When CaZr2Ir2 (114) (I4/mmm, #139) is calculated with r2SCAN, the surface energy σ is 1.21 J m⁻².
When Tl2PbZrSe4 (C2/c) is calculated with r2SCAN, the electronic contribution to the dielectric constant from r2SCAN is 10.58.
We ran r2SCAN on Ca6AuGa (P21/m) and found that its density is 3.17 g/cm^3, its decomposition energy (negative if stable) is 22 meV/atom, its cohesion energy is 2.74 eV atom⁻¹ and its density of states at the Fermi level is 0.73 per eV per atom.
When Al2SiSe (I-42d, #122) is calculated with rev-vdW-DF2, the density is 2.82 g/cm^3 and the decomposition energy (negative if stable) is 55 meV/atom.
We ran r2SCAN on Mg3Nb2O8 (C2/m, #12) and found that its density is 4.19 g/cm^3, its decomposition energy (negative if stable) is 47 meV/atom and its cohesion energy is 6.08 eV atom⁻¹.
When Sn5Se4 (P21/c, #14) is calculated with r2SCAN+rVV10, the modulus of elasticity in shear is 11 GPa and the modulus of elasticity is 28 GPa.
When CdZn4Se4S (010) (Imm2, #44) is calculated with r2SCAN, the surface energy σ is 0.40 J m⁻².
When α-PdBi2 (C2/m, #12) is calculated with r2SCAN+rVV10, the bulk modulus B is 66 GPa.